* Ga₂B₂As₃Sb in P3m1, trigonal: DFT (r2SCAN) theoretical density 5.464 g/cm³, mean nearest-neighbor separation 2.240 Å, length of lattice vector a 3.741 Å, c 12.73 Å, mean B-site bond distance (CN = 4) 2.213 Å
* NiVSi in Pnma, orthorhombic: DFT (PBEsol) mean atomic volume 12 Å³/atom
* AgIn in Pm-3m: PBEsol+D3(BJ) density of states within about 0.2 eV of the Fermi energy 0.402 states/eV per atom, Fermi-surface average of vF 11.69 10⁵ m/s
* Sn₂In₃Au₄Sb in P3m1, trigonal: DFT (PBEsol) density of states within about 0.2 eV of the Fermi energy 0.350 states/eV per atom
* ordered PbS₀.₂₅Se₀.₇₅ in Cmmm, orthorhombic: M06-SX calculated energy band gap 0.9 eV
* Li₂MgSiS₄ in Ama2, orthorhombic: WC (remark: doubtful: it includes the strain energy of another functional's geometry) energy relative to the I4̄2m ordering 186.8 meV/atom
* AlTlPAs in Cm, monoclinic: DFT (r2SCAN) ΔEf -0.3 eV per atom
* NbCsS₃ in Amm2, orthorhombic: rev-vdW-DF2 calculated minimum direct energy gap 1.617 eV
* InSc₂S in R3m, rhombohedral, +1.12% [0001]/[11̄00] shear strain: DFT (r2SCAN) mean nearest-neighbor separation 2.675 Å, shortest In–neighbor distance in the first coordination shell 3.099 Å, maximum first-shell bond length around indium 3.138 Å
* Ni5Si in Cmmm, spins ferromagnetic: DFT (r2SCAN) mean atomic volume 10 Å³/atom
* LiNa₂SbSe₄ in I4̄, tetragonal: hybrid DFT (HSE06) (remark: doubtful: it includes the strain energy of another functional's geometry) ΔEf -0.8 eV per atom
* ordered Cd₀.₂Zn₀.₈O in Immm, orthorhombic: DFT (PBEsol) ΔEf -1.3 eV per atom